First-principles data

We ran LDA on HfZrTaN$_{3}$ (C2/c, #15) and found that its E$_{f}$ is -1.91 eV per atom.